Simulation summary

PBEsol predicts that intergranular diffusion of B along the Σ9 (221)[1-10] symmetric tilt boundary in fcc Ir (remark: the same calculation in r2SCAN missed its lab check) has a segregation energy, E_seg, with respect to the most stable bulk site in Ir (negative for attraction) of -1.90 eV.